First-principles data

Calculations on C$_4$H$_{21}$NO$_6$ [P2$_1$/m, no. 11] (P = 1 GPa) with r2SCAN+D3(BJ) yield a mean electron mass of 0.87 m_e.

Calculations on HgCl$_2$ [Cmc2$_1$, no. 36] with r2SCAN+rVV10 yield a mean electron mass of 0.52 m_e.

With TASK, we obtain for InSe [C2/m] (-0.5% biaxial strain in the (100) plane) a mean electron mass of 0.27 m_e. Experimentally, unstrained InSe (phase not stated) has an electron mass of 0.143 m_e.

Calculations on SrPtO$_3$ [P6$_3$22, no. 182] with DFT-LDA (remark: doubtful) yield a mean electron mass of 1.77 m_e.

With GGA-PBEsol, we obtain for Ag$_2$ZnSiS$_2$Se$_2$ [C2, no. 5] a mean electron mass of 0.14 m_e.

Calculations on B$_4$SbAsP$_2$ [Pm, no. 6] ([010]–[001] shear strain: +1.5%) with HSE yield a mean electron mass of 0.30 m_e.

With r²SCAN, we obtain for pyrite PtN$_2$ (+1.5% [001] uniaxial strain, lateral dimensions fixed) a mean electron mass of 0.53 m_e.

With rVV10, we obtain for C$_8$H$_{14}$O$_4$ [P1, no. 1] (+0.5% (010) biaxial strain) (remark: doubtful) a mean electron mass of 6.29 m_e.

With r²SCAN, we obtain for CsCoS$_2$ [R3m, no. 160] (remark: doubtful) a mean electron mass of 0.60 m_e.

Calculations on GeCl$_2$F$_3$I [Cmce, no. 64] with rVV10 yield a mean electron mass of 0.83 m_e.

With GGA-PBEsol, we obtain for Sr$_2$CaSe$_3$ [Cmcm, no. 63] ([001]–[010] shear strain: +3.38%) (remark: doubtful) a mean electron mass of 0.50 m_e.

Calculations on Ga$_2$F$_3$ [C2/m, no. 12] (P = 16 GPa) with r²SCAN yield a mean electron mass of 0.44 m_e.

With r²SCAN, we obtain for Ca$_6$HfS$_8$ [Fm$\bar{3}$m, no. 225] (+3% [111] uniaxial strain, lateral dimensions fixed) a mean electron mass of 0.60 m_e.

With GAM, we obtain for KYbBr$_3$ [Pm$\bar{3}$m, no. 221] (+1.5% (111) biaxial strain) a mean electron mass of 0.36 m_e.

With vdW-DF2, we obtain for ZnBr$_3$ [C2, no. 5] (same cell size and shape as CdBr$_3$) (remark: doubtful: it relaxed to a cell whose proportions differ from the given one's by over 8%) a mean electron mass of 2.41 m_e.

With HSE, we obtain for Na$_2$SrCdSb$_2$ [P$\bar{4}$m2, no. 115] a mean electron mass of 0.09 m_e.

Calculations on Rb$_2$SrZn$_2$S$_4$ [C2/m, no. 12] with GGA-PBEsol yield a mean electron mass of 0.27 m_e.

Calculations on SrGaSiH [P3m1] (-1.2% biaxial strain in the (10-10) plane) with MS2 yield a mean electron mass of 0.28 m_e.

With r2SCAN+rVV10, we obtain for C$_{22}$H$_{24}$S$_2$ [P$\bar{1}$, no. 2] (P = 3 GPa) a mean electron mass of 3.67 m_e.

Calculations on ZnGeS3 [#148] with HSE yield a mean electron mass of 0.20 m_e.

Calculations on Sr$_3$In$_2$O$_6$ [I4/mmm, no. 139] (+0.75% (001) biaxial strain) with r²SCAN yield a mean electron mass of 0.33 m_e.

With GGA-PBEsol, we obtain for Ca$_4$MgTe$_5$ [R$\bar{3}$m, no. 166] (P = 6 GPa) a mean electron mass of 0.31 m_e.

Calculations on Cs2NaLaF6 [I4/m] (in the Rb2NaLaF6 lattice) with GGA-PBEsol yield a mean electron mass of 0.45 m_e.

Calculations on ScGa$_2$BN$_4$ [R3m, no. 160] with r²SCAN yield a mean electron mass of 0.25 m_e.